Computed values

WC gives γ-molybdenum monocarbide a density of states within about 0.2 eV of the Fermi level of 0.210 states/eV per atom and a mean Fermi velocity of 5.727 10⁵ m/s.
DFT (PBE) gives tetragonal ordered Ta₀.₅Nb₀.₅ [P4/nmm, no. 129] (same cell size and shape as TaMo) a density of states within about 0.2 eV of the Fermi level of 1.223 states/eV per atom and a mean Fermi velocity of 5.497 10⁵ m/s.